Calculated properties

DFT (r2SCAN) run on Hf2O6Ti in P2_1/c finished: electron self-trapping energy = 0.65 eV, separation between the self-trapped electron level and the bottom of the conduction band = 1.40 eV, EST (electron localised on a metal or metalloid) = 0.65 eV
DFT (r2SCAN) run on HfO8Pb3 in P2/c (remark: no self-trapped carrier was found) finished: electron self-trapping energy = 0.00 eV
DFT (r2SCAN) run on NaNbO3 in Fddd finished: electron self-trapping energy = 0.98 eV, separation between the self-trapped electron level and the bottom of the conduction band = 2.36 eV, energy level below the CBM of an electron self-trapped on Nb = 2.36 eV
DFT (r2SCAN) run on BaNb2O6 in P-3c1 finished: electron self-trapping energy = 0.91 eV, separation between the self-trapped electron level and the bottom of the conduction band = 2.26 eV, energy level below the CBM of an electron self-trapped on Nb = 2.26 eV
DFT (r2SCAN) run on GeNaO5RbTi in Cmme finished: electron self-trapping energy = 1.16 eV, separation between the self-trapped electron level and the bottom of the conduction band = 2.48 eV, EST (electron localised on a metal or metalloid) = 1.16 eV
DFT (r2SCAN) run on KLiO4W in Cc finished: electron self-trapping energy = 1.05 eV, separation between the self-trapped electron level and the bottom of the conduction band = 2.54 eV, energy level below the CBM of an electron self-trapped on W = 2.54 eV
DFT (r2SCAN) run on thortveitite-type Cd2O7V2 finished: electron self-trapping energy = 0.26 eV, separation between the self-trapped electron level and the bottom of the conduction band = 0.83 eV
DFT (r2SCAN) run on O4Rb3V in Pnma finished: electron self-trapping energy = 0.85 eV, separation between the self-trapped electron level and the bottom of the conduction band = 1.90 eV, EST (electron localised on a metal or metalloid) = 0.85 eV
DFT (r2SCAN) run on H2O6STi in P2_1/c finished: electron self-trapping energy = 0.98 eV, separation between the self-trapped electron level and the bottom of the conduction band = 2.09 eV, energy level below the CBM of an electron self-trapped on Ti = 2.09 eV
DFT (r2SCAN) run on CaO9Si4 in P-1 finished: electron self-trapping energy = 0.36 eV, separation between the self-trapped electron level and the bottom of the conduction band = 3.65 eV
DFT (r2SCAN) run on lithium niobite (LiNbO2) (remark: no self-trapped carrier was found) finished: electron self-trapping energy = 0.00 eV
DFT (r2SCAN) run on O48Ti19Zn10 in P1 finished: electron self-trapping energy = 0.48 eV, separation between the self-trapped electron level and the bottom of the conduction band = 1.20 eV, energy level below the CBM of an electron self-trapped on Ti = 1.20 eV
DFT (r2SCAN) run on AgAu2NaO6Ti2 in C2/m (remark: no self-trapped carrier was found) finished: electron self-trapping energy = 0.00 eV
DFT (r2SCAN) run on LaO4Ta in C2/c finished: electron self-trapping energy = 0.67 eV, separation between the self-trapped electron level and the bottom of the conduction band = 1.71 eV, energy level below the CBM of an electron self-trapped on Ta = 1.71 eV
DFT (r2SCAN) run on Hf4As8O27 in P1 finished: electron self-trapping energy = 1.48 eV, separation between the self-trapped electron level and the bottom of the conduction band = 2.71 eV, EST (electron localised on a metal or metalloid) = 1.48 eV
r²SCAN+rVV10 run on RbAlTiO4 in Pna21 finished: electron self-trapping energy = 1.13 eV, separation between the self-trapped electron level and the bottom of the conduction band = 2.42 eV, energy level below the CBM of an electron self-trapped on Ti = 2.42 eV